Simulation summary

The band of the C-C stretch of CH bonded to two C and Pt (mixed with the bend of CH bonded to two C and Pt; antisymmetric deformation of CH3 bonded to Pt; the highest in wavenumber of 4 such; one mode per cell) at the reacting site after the step Pt(MeCp)Me3 → C9H15Pt* + H* (Pt(MeCp)Me3 dissociates at a C-H bond of the ring's methyl) on Ru(0001) with a (2×2) O adlayer at quarter-monolayer coverage in hcp hollows (1.0 nm² supercell) was studied in r2SCAN+rVV10 (remark: the product may have lower forms), where its ⟨d⟩ of the stretching bonds equals 1.408 Å, its Cartesian interatomic force constant along the bond equals 30.8 eV/Å² and its portion of the band attributable to the stated motion equals 41 %.